Crystal	Space group	Case	Method	Remark	Result
PdLuLiGe	F-43m	-	r2SCAN	-	hole effective mass m_h* harmonically averaged over directions 0.194 mₑ
CuAgP2N4	P2221	2 + 2 superlattice	TASK	doubtful	hole effective mass m_h* harmonically averaged over directions 3.807 mₑ
ZnMgC2N4	R-3m	superlattice with a 1 + 1 repeat	r2SCAN	-	hole effective mass m_h* harmonically averaged over directions 1.278 mₑ
CsHTe	P21/m	-	HSE06	-	hole effective mass m_h* harmonically averaged over directions 0.850 mₑ
HgBeSiGeAs4	P2	superlattice with a 2 + 2 repeat	PBEsol	-	hole effective mass m_h* harmonically averaged over directions 0.107 mₑ
SnCeO4	P4/nmm	superlattice with a 2 + 2 repeat	PBEsol	-	hole effective mass m_h* harmonically averaged over directions 1.324 mₑ
RbCsBr2Cl4	R-3m	superlattice with a 1 + 1 repeat	MS2	doubtful	hole effective mass m_h* harmonically averaged over directions 2.835 mₑ
ScInNb2O8	P2	1 + 1 superlattice	r2SCAN	doubtful	hole effective mass m_h* harmonically averaged over directions 2.350 mₑ
Cu2NaKTe2	P-3m1	-	LDA (VWN)	-	hole effective mass m_h* harmonically averaged over directions 0.148 mₑ
HgZnCdMgSe4	Pmm2	superlattice with a 1 + 1 repeat	HSE06	-	hole effective mass m_h* harmonically averaged over directions 0.328 mₑ
YSeS	Pmmm	1 + 1 superlattice	r2SCAN	-	hole effective mass m_h* harmonically averaged over directions 0.452 mₑ; optical transition energy (median) 5.435 eV
BiAlCsH	P3m1	-	HISS	doubtful	hole effective mass m_h* harmonically averaged over directions 0.165 mₑ
Cu3KRbCsAsP	R3m	superlattice with a 1 + 1 repeat	LDA	-	hole effective mass m_h* harmonically averaged over directions 1.065 mₑ
Li3AgH4Se2S2	P1	1 + 1 superlattice	rSCAN	-	hole effective mass m_h* harmonically averaged over directions 0.897 mₑ
Ta2LiNaO6	R3	superlattice with a 1 + 1 repeat	WC	-	hole effective mass m_h* harmonically averaged over directions 2.546 mₑ
CsSbTe2	R3m	-	PBEsol+D3(BJ)	doubtful	hole effective mass m_h* harmonically averaged over directions 1.464 mₑ